Simulation summary

1. cubic GaAs, Cd substituting for Ga, charge -1, no free-carrier scattering, 1e20 defects/cm³: HSE06 (partly with r2SCAN force constants) + T-matrix and Boltzmann transport (remark: the same calculation in r2SCAN missed its lab check on dopants that give free carriers; the defect's scattering is probably a little low) κ_L (300 K, defect IFC perturbation only) 33.8 W/(m K)